Computed values

Calculations on a neutral Pt vacancy in RuPtNi2Al4 (P4mm) (32-atom cell, from the pure elements) with PET-OMat-S (machine-learned potential) yield a formation energy of 1.9 eV.
With r2SCAN, we obtain for the V_N⁰ defect (site 3 of 3) in trigonal Ti2W3C2N3 (No. 156) (40-atom supercell, referenced to the pure elements) (remark: doubtful) a formation energy of 3.7 eV.
Calculations on the V_Cu⁰ defect in cubic NbPtCu4 (No. 216) (24-atom supercell, referenced to the pure elements) with r2SCAN yield a formation energy of 0.7 eV.
Calculations on the V_S⁰ defect (5-fold site) in orthorhombic BaCaZnS3 (No. 63) (36-atom supercell, referenced to the pure elements) with PET-OMat-S (machine-learned potential) yield a formation energy of 3.0 eV.
With LDA, we obtain for the Al_Y⁰ defect in tetragonal ordered YCu2Ga0.5Al1.5 (No. 115) (30-atom supercell, referenced to the pure elements) (remark: doubtful: it includes the strain energy of another functional's geometry) a formation energy of 3.0 eV.
Calculations on the Co_Ru⁰ defect (site 2 of 3) in tetragonal Ru5CoAl6 (No. 123) (24-atom supercell, referenced to the pure elements) with MACE-MPA-0 (machine-learned potential) yield a formation energy of 0.2 eV.
Calculations on the V_Sn⁰ defect (site 1 of 2) in a sheet of MgSn3O4 (32-atom supercell, referenced to the pure elements) with r2SCAN yield a formation energy of 2.9 eV.
With HSE06, we obtain for the Sb_Ga⁰ defect (next to 4 P) in rhombohedral ordered GaP0.625Sb0.375 (No. 146) (32-atom supercell, referenced to the pure elements) (remark: doubtful: it includes the strain energy of another functional's geometry) a formation energy of 1.0 eV.
With rev-vdW-DF2, we obtain for the C_i⁰ defect in orthorhombic Ca4Cu3Zn (No. 25) (32-atom supercell, referenced to the pure elements) (remark: doubtful: it includes the strain energy of another functional's geometry) a formation energy of 1.7 eV.
Calculations on the B_i⁰ defect in cubic Sc4Si3 (No. 220) (Si-rich environment, 28 atoms per supercell) with rev-vdW-DF2 (remark: doubtful: it includes the strain energy of another functional's geometry) yield a formation energy of 0.9 eV.
Calculations on the B_i⁰ defect in cubic MoN (No. 221) (Mo-rich environment, 24 atoms per supercell) with r2SCAN yield a formation energy of -0.2 eV.
With HSE06, we obtain for the Zr_Cu⁰ defect in cubic ZrCu4Zn (No. 216) (24-atom supercell, referenced to the pure elements) (remark: doubtful: it includes the strain energy of another functional's geometry) a formation energy of 2.6 eV.
With PBEsol, we obtain for the V_N⁰ defect (site 2 of 5) in orthorhombic ordered Sc0.875In0.125N (No. 47) (32-atom supercell, referenced to the pure elements) a formation energy of 3.6 eV.
With r2SCAN, we obtain for the Sr_Ca⁰ defect in tetragonal Sr2CaSbBr3 (No. 123) (28-atom supercell, referenced to the pure elements) a formation energy of -0.3 eV.
With BLYP, we obtain for a neutral Cd-on-Zn antisite (site 2 of 2) in Mg3Cd2Zn2O7 (Cm) (42-atom cell, from the pure elements) (remark: doubtful: it includes the strain energy of another functional's geometry) a formation energy of 1.5 eV.
Calculations on a neutral O vacancy (2-fold site) in LiAlSi2O6 (C222) (40-atom cell, from the pure elements) with HSE06 yield a formation energy of 6.0 eV.